Simulation summary

phosphosilicate glass with one P to eight Si (modelled as Si32P4O74), reaction P-O + HF → P-F + H-O of one molecule with one P-O bond, at one 1.59 Å bond picked for a low product, with the attacked P bonded to 4 O, and the leaving O to 2 P at an angle of 132° to the bond, in the product by r2SCAN+rVV10 (remark: the glass is a bond-switching model) -> distance from the attacked P to the leaving O 3.82 Å, distance from the attacked P to the molecule's F 1.55 Å, distance from the molecule's F to the transferred H 3.36 Å, distance from the leaving O to the transferred H 1.01 Å
BPSG (Si28B6P4O75 model, Si:B:P = 14:3:2), reaction P-O + H2O → P-OH + H-O of one molecule with one P-O bond, after reaction at one typical site with bond length 1.56 Å, attacked P bound to 4 O, leaving O bound to 1 P and 1 Si with a bond angle of 147° by r2SCAN+rVV10 (remark: the glass is a bond-switching model) -> distance from the attacked P to the leaving O 3.20 Å, distance from the attacked P to the molecule's O 1.56 Å, distance from the molecule's O to the transferred H 3.84 Å, distance from the leaving O to the transferred H 0.99 Å